{"compound": "CaSnSe₂", "space_group": "R3̄m", "method": "GGA-PBEsol", "energy of formation [eV per atom]": -1.20}